According to HSE06 on r2SCAN+rVV10 geometries, an α-In2Se3-type monolayer of Ga2S3 (at -2% biaxial strain, in a form with sixfold metals and the middle anion centred (AbCaB), on the polar form's lattice) (remark: not checked against measurements) has an energy relative to the polar form of 389.40 meV per 5-atom cell. At the LDA level, an α-In2Se3-type monolayer of In2Se3 (at +2% biaxial strain, in a form with sixfold metals and the middle anion moved towards a lower metal, on the polar form's lattice) (remark: not checked against measurements) shows an energy relative to the polar form of 34.02 meV per 5-atom cell. According to r2SCAN, a single layer of Ga$_{2}$Se$_{3}$ adopting an α-In$_{2}$Se$_{3}$-type lattice (in a form that is polar, but stacked as AbBaC, on the polar form's lattice) (remark: not checked against measurements) has an energy relative to the polar form of 7.55 meV per 5-atom cell. According to r2SCAN+rVV10, a single layer of In$_{2}$S$_{3}$ adopting an α-In$_{2}$Se$_{3}$-type lattice (at -1% biaxial strain, in a form with sixfold metals and the middle anion moved towards a lower metal, on the polar form's lattice) (remark: not checked against measurements) has an energy relative to the polar form of -54.79 meV per 5-atom cell.